Task: estimate the HSE06 ΔSCF on r2SCAN+rVV10 geometries result for a C atom (in a molecule with no bond to the surface; bonded to H, N and 2 C; one of 2 alike) of intact adsorbed SiH3(NiPr2) on amorphous SiO2 with 4.1 OH per nm² (coverage 0.69 per nm²) (remark: not checked against measurements; one small patch, and a learned potential made the glass; the surface is metastable, as it has a lower form; at best metastable, as a reacted form is lower).
Answer: core-level C 1s binding-energy shift (relative to C bonded to H, N and 2 C in gaseous SiH3(NiPr2)) 0.18 eV